Computed values

Calculations on Ti-site Mn at the (131) twin boundary in the C54 phase of TiSi2 (substituting on the most open Ti site, one solute atom per 0.73 nm², with a the shortest axis and c the longest) with r²SCAN (remark: not checked against measurements) yield a segregation energy E_seg (zero: solute substituting in bulk TiSi2, negative: bound) of -0.17 eV.

Calculations on substitutional Al on a Si site at the C54 TiSi2(001)/N-terminated wurtzite AlN(000-1) coincidence interface (solute on the Si sublattice 0.9 Å from the interface plane, one solute atom per 0.79 nm² of interface, 4:9 surface-cell coincidence, in-plane rotation of 0.1°, in-plane strains of 2.5% and 1.9% in AlN, a the shortest and c the longest lattice vector) with r²SCAN (remark: not checked against measurements; an idealized interface, with no sites tried inside the AlN) yield a segregation energy E_seg (zero: solute substituting in bulk TiSi2, negative: bound) of -0.55 eV.